DFT results

At the r2SCAN+rVV10 level, Ag2CdGeTe3Se (001) (space group Cm) shows a surface energy σ of 0.3 J m⁻².
At the r2SCAN level, the (10-12) surface of Y3Sb2Te (space group P-3m1) shows a surface energy σ of 0.6 J m⁻².